First-principles data

AlRhPtRu [F$\bar{4}$3m, no. 216]; MVS (remark: doubtful: the average over energy may be far from the value at the Fermi level itself, and can even change the other way); N(E) within ~0.2 eV of E$_{F}$ 1.424 states/eV per atom
Cs5AuAsP [R-3m], R-3m order with 100% unlike pairs; SevenNet-0 (machine-learned potential); V/N 41.6 Å³ per atom